DFT results

MnIr2Sn4 in R-3m, on the lattice of MnIr2Al4 | PBEsol | near-Fermi-level density of states (DOS, window half-width ≈ 0.2 eV) 0.258 states/eV per atom | shear modulus (VRH average) 90.09 GPa | polycrystalline Young's modulus (Hill) 251.6 GPa | elastic stiffness c11 526.4 GPa | elastic stiffness c12 342.9 GPa | elastic stiffness c13 338.5 GPa
GST124 in No. 119 | optB88-vdW | ΔEf 0.0 eV per atom [observed: GeSb2Te4 (phase not stated): formation enthalpy -92 kJ/mol]
HfZrPt2Pd4 in No. 123, (110) in-plane biaxial strain of -1.6% | AM05 | calculated band gap Eg 0.0 eV
Nb4Ga4BiSb3 in No. 107, cell parameters taken from Nb4Si4BiSb3 | r²SCAN | near-Fermi-level density of states (DOS, window half-width ≈ 0.4 eV) 0.433 states/eV per atom